Computed values

GeH3Cl (space group #36), under biaxial strain of +1% in the (001) plane / HSE06+D3 / longest H bond length in the first coordination shell: 1.515 angstrom / out-of-plane strain normal to (001): -0.654 %
C9H5F3MoO3 (space group #1), at p = 8 GPa / r²SCAN+D3(BJ) / longest H bond length in the first coordination shell: 1.072 angstrom / volume change: -22.36 %
alpha-tetrathiafulvalene (C6H4S4) (space group P21/c), +1% biaxial strain in the (001) plane / r²SCAN+D3(BJ) / longest H bond length in the first coordination shell: 1.081 angstrom
C3H3BrO2 (space group #36), at p = 2 GPa / HSE06+D3 / longest H bond length in the first coordination shell: 1.098 angstrom / volume change: -11.18 %
n-decane (C10H22), at p = 0.5 GPa / HSE06+D3 / longest H bond length in the first coordination shell: 1.096 angstrom / volume change: -4.111 %
C8H10N2O6 (space group P1), +2.4% uniaxial strain along [100] / r²SCAN+D3(BJ) / longest H bond length in the first coordination shell: 1.096 angstrom / average lateral strain: -0.771 %
C4H12I4N2 (space group #2), at p = 4 GPa / DFT (r2SCAN) / longest H bond length in the first coordination shell: 1.090 angstrom / volume change: -18.96 %
C6H3F3 (space group C2/c), at 6 GPa / r²SCAN+D3(BJ) / longest H bond length in the first coordination shell: 1.074 angstrom / volume change: -21.56 %